DFT-LDA gives MoN2Zr in C2/m, No. 12 (+1.6% (001) biaxial strain, out-of-plane dimension fixed) (remark: doubtful: the average over energy may be far from the value at the Fermi level itself, and can even change the other way) a DOS near EF (about ±0.4 eV) of 0.395 states/eV per atom.
DFT (PBE) predicts that Cu3In2Li in P-3m1, No. 164 has a DOS near EF (about ±0.4 eV) of 0.374 states/eV per atom.
MS2 gives HfZrMo2Si2 in Pmc21 (+1.6% biaxial strain in the (001) plane, other dimensions held) a DOS near EF (about ±0.4 eV) of 0.453 states/eV per atom.
DFT (PBEsol) gives CCr2Mo4N5 in P3m1, No. 156 (-3.6% (0001) biaxial strain) a DOS near EF (about ±0.4 eV) of 0.505 states/eV per atom, an elastic strain energy of 55.44 meV per atom and a half-trace of the in-plane stress tensor (compression negative) of -28.09 GPa.
r2SCAN meta-GGA predicts that GaB5N5P in P3m1 has a DOS near EF (about ±0.4 eV) of 0.246 states/eV per atom.
DFT-LDA predicts that IIn2P in P3m1, No. 156 (under an applied pressure of 4.5 GPa) has a DOS near EF (about ±0.4 eV) of 0.244 states/eV per atom.
PW91 predicts that O8Ta3W in Pmmm, No. 47 has a DOS near EF (about ±0.4 eV) of 0.436 states/eV per atom.
DFT-LDA gives PtSn4Te10 in P-3m1, No. 164 a DOS near EF (about ±0.4 eV) of 0.564 states/eV per atom.